First-principles data

CsAlF<sub>4</sub> in No. 189 | hybrid DFT (HSE06) | theoretical minimum direct energy gap: 9.38 eV